Task: estimate the DFT (r2SCAN) result for CuAu3GaAl [P21/m].
Answer: 450 nm reflectance 66 %, 550 nm reflectance 70 %, 633 nm reflectance 74 % and 650 nm reflectance 74 %

Q: What does r2SCAN+U give for delafossite CrAgO2?
A: The hole eff. mass (ab plane) is 3.2 m_e and the effective mass of holes in the c direction is 13 m_e.

Task: estimate the DFT (r2SCAN) result for monoclinic Ta2Ti2Cu3O12 [C2/m].
Answer: B0 233 GPa

Task: estimate the DFT (r2SCAN) result for orthorhombic AlAg2La6 [Immm].
Answer: mean Bader basin volume V_Bader of La 31.0 Å^3, mean Bader basin volume V_Bader of Ag 30.4 Å^3 and mean Bader basin volume V_Bader of Al 37.7 Å^3

Task: estimate the DFT (r2SCAN) result for Sc2ZrPd3 [P4/mmm].
Answer: N_3d(EF) of Sc in states/(eV·Sc atom) 0.64, N_4d(EF) of Zr in states/(eV·Zr atom) 1.26 and N_4d(EF) of Pd in states/(eV·Pd atom) 0.20

Q: What does r2SCAN shifted to the HSE06 gap give for tetragonal ordered Ba0.5Ca0.5MoO4 [I-4m2]?
A: The direct-transition absorption onset at α = 1 × 10⁴ cm⁻¹ is 5.45 eV, the calculated absorption onset energy minus bandgap is 0.13 eV, the direct-transition absorption onset at α = 10 × 10⁴ cm⁻¹ is 5.86 eV, the optical absorption coefficient for vertical transitions at a wavelength of 589 nm is 0.00 per μm and the limiting efficiency of a 0.5-micrometre-thick solar cell based on the direct absorption spectrum is 0.0 %.

Q: What does DFT (r2SCAN) give for tetragonal ZnIr2Rh3 [P4/mmm]?
A: The N_4d(EF) of Rh in states/(eV·Rh atom) is 1.13, the N_5d(EF) of Ir in states/(eV·Ir atom) is 1.30 and the N_3d(EF) of Zn in states/(eV·Zn atom) is 0.027.

Q: What does r2SCAN+rVV10 give for orthorhombic ordered LuSBr0.5Cl0.5 [Pmm2]?
A: The CBM effective mass is 0.70 m_e.